Compound  Symmetry  Functional  Result
K2US4  I4/mmm  r2SCAN with independent particles and HSE06's gap  polarization-dependent absorption edge shift 0.29 eV; high-frequency dielectric constant ε∞ in the independent-particle approximation 6.62; photovoltaic efficiency limit for an absorber thickness of 30 nm 18.0 %; linear absorption coefficient at a wavelength of 589 nm 18.75 per μm
NH4CuSO3  R-3, No. 148  r2SCAN+U  magnetic moment 0.00 Bohr magnetons per atom
Ag7AsSe2S4  P2_13, No. 198  r2SCAN meta-GGA  cell volume per atom 21.6 Å^3/atom
Chevrel phase NaMo6S8  -  r2SCAN meta-GGA  ρ_calc 5.10 g/cm^3; decomposition energy ΔEd (compound minus competing phases) 5 meV per atom; E_coh 4.79 eV per atom; N(EF) 0.55 per eV per atom